Computed values

1. MgRh2Si in Fm-3m: DFT-r2SCAN lattice constant a 5.952 Å
2. V3Al intermetallic in Cmmm: DFT-HSE06 density of states within about 0.2 eV of the Fermi level 0.803 states/eV per atom, mean Fermi velocity 3.724 10⁵ m/s
3. RuCu3Al4 intermetallic in P4/mmm, Ga replacing Al, 1 in 16: DFT-r2SCAN density of states within about 0.4 eV of the Fermi level 0.328 states/eV per atom
4. NbPd2 intermetallic, (110) film, about 9 Å thick, with Hf for the outermost Nb: DFT-r2SCAN computed band gap 0.00 eV
5. Al5InN3P3 in P3m1: DFT-PBEsol density of states within about 0.4 eV of the Fermi level 0.104 states/eV per atom
6. SbAsSSe2 in Cm: r²SCAN+D4 volume 25.0 Å³/atom
7. Cd6S5Se in R3, neutral Se-on-S antisite (site 1 of 3), 24-atom cell: rev-vdW-DF2 computed widest gap near the Fermi level 0.872 eV, computed gap between filled and empty levels 0.872 eV
8. AlIr2Mn2Ti2Ge in P-4m2, neutral Ge vacancy defect, 32-atom cell, from the pure elements: DFT-PBEsol defect formation energy 3.73 eV
9. La6RhCo intermetallic in R-3, Ru replacing Rh, 1 in 4: DFT-r2SCAN substitution energy 0.73 eV
10. Ta2VO6 in P42/mnm, Si substituting for O (site 1 of 2), 1 in 24: Hartree-Fock (remark: not the ground state) net spin moment of the cell 10 μB, largest spin moment on one atom 2.523 μB
11. Fe2CoGa in P4/mmm, Ru substituting for Co, 1 in 8: DFT-PBEsol density of states within about 0.4 eV of the Fermi level 0.831 states/eV per atom, spin polarisation near the Fermi level -49.81 %, net spin moment of the cell 48.48 μB, largest spin moment on one atom 2.491 μB
12. AgAuCu12Ga2 in Imm2: DFT-PBEsol volume 12.4 Å³/atom
13. HfRuGa in P-62m, (10-10) surface, 12.1 Å film: AM05 density of states within about 0.2 eV of the Fermi level 0.624 states/eV per atom
14. chromium titanium germanide (CrTi2Ge2) in P4/mbm: DFT-r2SCAN lattice constant a 6.427 Å, lattice constant c 3.598 Å
15. SrCaInN in Cmcm: PET-MAD-S 1.6 (machine-learned potential) bulk modulus 41 GPa
16. ordered Zn0.5Cd0.5SnSb2 in I-4: DFT-HSE06 hole mass (harmonic mean over directions) 0.051 m_e, energy of mixing from ZnSnSb2 and CdSnSb2 in the I-42d structure 4.167 meV/atom
17. CuCoCl3I in P1: DFT (LDA) computed band gap 0.00 eV
18. MoCo8 intermetallic in I4/mmm, (101)-oriented surface, 12.7 Å film: DFT-r2SCAN (remark: doubtful) work function 4.54 eV
19. alpha-SrSiO3 in C2/c, Nb substituting for Si (site 2 of 2), 1 in 6: TASK net spin moment of the cell 0.997 μB, largest spin moment on one atom 0.807 μB
20. hafnium zirconium vanadium nitride (Hf2Zr2VN5) in C2/m: HISS density of states within about 0.2 eV of the Fermi level 0.285 states/eV per atom, spin polarisation near the Fermi level 23.55 %, largest spin moment on one atom 2.183 μB
21. moganite (silica) in C2/c, Li replacing Si (site 2 of 2), 1 in 18: DFT-PBEsol computed widest gap near the Fermi level 4.668 eV, computed gap between filled and empty levels 0.207 eV; vs lab value: undoped SiO2 (phase not stated): band gap = 9.0 eV (indirect)
22. rock-salt SnSe in Fm-3m, Ir substituting for Sn, 1 in 16: DFT-PBEsol (remark: doubtful: the moment doesn't fit the electron count, so bands are partly filled on this k-mesh) net spin moment of the cell 0.852 μB, largest spin moment on one atom 0.218 μB
23. α-Pd3Nb, Ge replacing Pd (site 1 of 2), 16.7% Ge: DFT-HSE06 density of states within about 0.4 eV of the Fermi level 0.462 states/eV per atom
24. MgIn2 intermetallic in C2/c, (001)-oriented surface, 20.6 Å film: DFT-r2SCAN work function 3.92 eV